Computed values

PBEsol+DMFT gives the (11-20) surface of V2CS [R-3m] (4.6 Å film) a largest lasting moment of a d shell in the paramagnet of 0.329 μB, a largest instantaneous moment of a d shell of 1.865 μB and a mass enhancement of the quasiparticles of 1.353.

PBEsol gives ordered In₀.₂Ga₀.₄Al₀.₄P [I4̄m2] a bulk modulus of 82 GPa.

HSE06 predicts that ordered Hg₀.₅Zn₀.₅S(010) [Cm] (9.8 Å thin film) has a surface energy of 0.30 J/m².

r2SCAN predicts that Hf substituting for Ti (7-fold site) in Ti5Te4 [I4/m] (1 in 15) has a lattice constant a of 10.22 Å, a lattice constant c of 3.776 Å, a mean distance from the doped site to its 7 nearest neighbours of 2.894 Å and a change in volume per atom of 0.979 %.